DFT results

compound, symmetry, system, theory, E_surf with the bulk solid and H2 molecules as reference states [J/m2]
zincblende SiGe(110) surface, "F-43m, No. 216", H-terminated 9.8 Å slab, PBEsol, 0.253
Ge(110) surface, "Ia-3, No. 206", H-terminated 7.4 Å slab, PBEsol, 0.415
R8 Si(10-11) surface, "R-3, No. 148", H-terminated 19.8 Å slab, PET-OMat-S (machine-learned potential), 0.047
2H-SiC, P63mc, "(11-20) surface, 4.6 Å film, hydrogen-capped", PBEsol, 0.015